Computed values

At the HSE06 level, ordered Cd0.5Zn0.5Se0.5Te0.5 [#156] shows a computed widest DOS gap near the Fermi level E_F of 1.593 eV and a computed HOMO-LUMO gap of 1.593 eV.